First-principles data

- orthorhombic Y2SiP in Cmcm, No. 63: r2SCAN meta-GGA reflectance trough wavelength 580 nm, minimum reflectance of the dip 33 %
- tetragonal Sc3ZrPt4 in I4/mmm, No. 139: r2SCAN meta-GGA reflectance trough wavelength 450 nm, minimum reflectance of the dip 15 %
- SrMg2In2 in P4/nmm: r2SCAN meta-GGA reflectance trough wavelength 570 nm, minimum reflectance of the dip 50 %
- rhombohedral Sc2In2S in R-3m, No. 166: r2SCAN meta-GGA reflectance trough wavelength 450 nm, minimum reflectance of the dip 44 %
- orthorhombic Mg2RhZn in Cmcm, No. 63: r2SCAN meta-GGA reflectance trough wavelength 420 nm, minimum reflectance of the dip 44 %
- tetragonal Sr2PdZn4Ga3 in P-4m2, No. 115: r2SCAN meta-GGA reflectance trough wavelength 610 nm, minimum reflectance of the dip 60 %
- Ti4AlC2Sb in P-6m2: r2SCAN meta-GGA reflectance trough wavelength 460 nm, minimum reflectance of the dip 38 %
- hexagonal TmAuIn in P-62m, No. 189: r2SCAN meta-GGA reflectance trough wavelength 440 nm, minimum reflectance of the dip 45 %
- tetragonal Sr2InGe2 in P4/mbm, No. 127: r2SCAN meta-GGA reflectance trough wavelength 400 nm, minimum reflectance of the dip 41 %
- tetragonal Sr2Pd4InAs3 in P-4m2, No. 115: r2SCAN meta-GGA reflectance trough wavelength 440 nm, minimum reflectance of the dip 22 %
- tetragonal Hg2PaCl5 in I4/mmm, No. 139: r2SCAN+rVV10 reflectance trough wavelength 410 nm, minimum reflectance of the dip 10 %
- cubic Mg4Ir7Si6 in Im-3m, No. 229: r2SCAN meta-GGA reflectance trough wavelength 490 nm, minimum reflectance of the dip 36 %
- hexagonal Ba2Cu2SbAs in P-6m2, No. 187: r2SCAN+rVV10 reflectance trough wavelength 410 nm, minimum reflectance of the dip 32 %
- tetragonal Ba2Pd4InSb3 in P-4m2, No. 115: r2SCAN meta-GGA reflectance trough wavelength 480 nm, minimum reflectance of the dip 24 %
- rhombohedral Sc4Ru2RhSn in R-3m, No. 166: r2SCAN meta-GGA reflectance trough wavelength 530 nm, minimum reflectance of the dip 39 %
- Sr2IrZn2 in C2/m: r2SCAN meta-GGA reflectance trough wavelength 700 nm, minimum reflectance of the dip 48 %